Simulation summary

ZnO$_2$H$_2$ (space group P$\bar{3}$m1, trigonal) was studied in r2SCAN, where its power loss per hot electron to polar optical phonons equals 16.279 eV/ps, its polar optical phonon (POP) emission time τ$_{em}$ for hot electrons equals 4.0 fs, its eff. mass of a hot conduction-band electron equals 0.375 m_0 and its Pekar factor 1/ε$_∞$ − 1/ε_0 for hot-carrier cooling equals 0.1955.
Within r2SCAN+rVV10, SnZnNa$_2$Se$_4$ (space group C2, monoclinic) is found to have a power loss per hot electron to polar optical phonons of 1.246 eV/ps, a polar optical phonon (POP) emission time τ$_{em}$ for hot electrons of 12.7 fs, an eff. mass of a hot conduction-band electron of 0.327 m_0, a hot-hole −dE/dt from polar LO-phonon emission of 2.345 eV/ps, a hot-hole polar optical phonon emission time of 6.8 fs and a hot-hole effective mass m$_h$* of 0.897 m_0.
InO$_2$H (space group Cmc2$_1$, orthorhombic) was studied in r2SCAN, where its power loss per hot electron to polar optical phonons equals 11.188 eV/ps, its polar optical phonon (POP) emission time τ$_{em}$ for hot electrons equals 5.4 fs, its eff. mass of a hot conduction-band electron equals 0.323 m_0 and its Pekar factor 1/ε$_∞$ − 1/ε_0 for hot-carrier cooling equals 0.1677.